Calculations on ordered MoS<sub>0.5</sub>Se<sub>1.5</sub> (space group P2/m) with PBE+D3(BJ) yield a ΔE<sub>f</sub> of -0.77 eV per atom.